DFT results

When W3MoSi8 (Pmmm) is calculated with DFT-PBEsol, the N(E) within ~0.4 eV of E_F is 0.133 states/eV per atom.
We ran PW91 on a (100)-oriented LiAl3 surface (I4/mmm) (10.1 Å thick layer) (remark: doubtful: it includes the strain energy of another functional's geometry) and found that its surface energy per unit area is 0.85 J/m^2.
We ran WC on a (11-20)-oriented CdPb surface (P-6m2) (8.5 Å thick layer) (remark: doubtful: it includes the strain energy of another functional's geometry) and found that its surface energy per unit area is 0.43 J/m^2.
We ran DFT (LDA) on Cd-site Mn (site 5 of 6) in Cd3S2Se (P3m1) (1 out of 18) (remark: doubtful: it includes the strain energy of another functional's geometry) and found that its substitutional energy is 0.43 eV.
When a (010)-oriented ordered NiGe0.5Si0.5 surface (P21/m) (6.7 Å thick layer) is calculated with DFT-PBE, the N(E) within ~0.2 eV of E_F is 0.427 states/eV per atom.
We ran DFT-PBE on a neutral Ga vacancy in PtGa (P213) (32-atom cell, Ga-rich) and found that its E_form is 1.92 eV.
We ran DFT-PBEsol on the (111) surface of fluorite-type PtAl2 (Fm-3m) (6.8 Å film) and found that its surface energy per unit area is 1.33 J/m^2.
Experiment gives PbSe (Fm-3m) an electron affinity of 4.2 eV. We ran HSE06@PBE on a (001)-oriented B1 PbSe surface (18.6 Å thick layer) and found that its E_vac − E_CBM is 3.56 eV.
When Ag-site Au in Ca4Ag2PbBi (R-3m) (1 out of 8) is calculated with DFT-PBE, the lattice parameter a is 5.396 Å, the unit-cell parameter c is 26.55 Å, the average nearest-neighbor distance at the 14-coordinate dopant site is 3.517 Å and the change in cell volume per atom is -0.231 %.
When the (10-11) surface of Ni3S2 (R32) (12.2 Å film) is calculated with DFT-PBEsol (remark: doubtful: it includes the strain energy of another functional's geometry), the surface energy per unit area is 0.90 J/m^2.
We ran DFT-PBE on ordered Ga0.5Al0.5Sb (R3m) and found that its atomic volume is 30.1 Å3/atom.
We ran DFT-PBE on a (10-10)-oriented Co2NiSi6 surface (P-3m1) (9.9 Å thick layer) and found that its average nearest-neighbor distance is 2.294 Å, its z_max − z_min of the slab's atomic positions is 8.698 Å and its minimum interatomic distance is 2.270 Å.
When ordered Mg0.5Zn0.5O (R3m) is calculated with DFT-PBEsol, the atomic volume is 11.9 Å3/atom.
When Si-site In (10-fold site) in TiTaSi4 (F222) (1 out of 24) is calculated with DFT-PBEsol, the lattice parameter a is 4.815 Å, the lattice constant b is 8.294 Å, the unit-cell parameter c is 8.602 Å, the average nearest-neighbor distance at the 10-coordinate dopant site is 2.752 Å and the change in cell volume per atom is 1.873 %.
We ran DFT-PBEsol on ordered Sn0.25Ge0.75O2 (C222) and found that its static ε_r is 12.3.
We ran DFT-r2SCAN on P-site S (site 2 of 3) in ordered AlP0.75Sb0.25 (P1) (1 out of 12) and found that its lattice parameter a is 3.996 Å, its lattice constant b is 6.900 Å, its unit-cell parameter c is 6.893 Å, its average nearest-neighbor distance at the 4-coordinate dopant site is 2.437 Å and its change in cell volume per atom is -0.581 %.
When a (11-20) film of ZrWC2 (about 9 Å thick (on the ordered crystal's own axes)) is calculated with DFT-PBEsol, the N(E) within ~0.2 eV of E_F is 0.539 states/eV per atom.
When Pb2SnS3 (P-3m1) is calculated with DFT-PBEsol, the lattice parameter a is 4.132 Å and the unit-cell parameter c is 10.13 Å.
When the (010) surface of MgZn2O3 (Imm2) (4.9 Å film) is calculated with DFT-PBE, the E_vac − E_CBM is 4.00 eV.
When a (010)-oriented Ni3Te2 surface (P21/m) (11.5 Å thick layer) is calculated with DFT-r2SCAN, the N(E) within ~0.2 eV of E_F is 0.822 states/eV per atom.
We ran DFT-PBEsol on a neutral Al-on-Ti antisite in TiAl (P-6m2) (36-atom cell, Al-rich) and found that its E_form is -1.14 eV.
We ran PET-OMat-S (machine-learned potential) on Ag3Au (P-3m1) and found that its ΔE_f is -0.03 eV atom⁻¹.
When a neutral B vacancy defect in RbBe2BO3F2 (R32) (supercell size: 36 atoms) is calculated with DFT-r2SCAN, the cell spin magnetic moment is 3 μB and the maximum atom-resolved spin moment is 0.698 μB.
We ran DFT-PBEsol on Ir-site Pt in IrSn2 (Fm-3m) (25% Pt doping) (remark: doubtful) and found that its N(E) within ~0.4 eV of E_F is 0.336 states/eV per atom.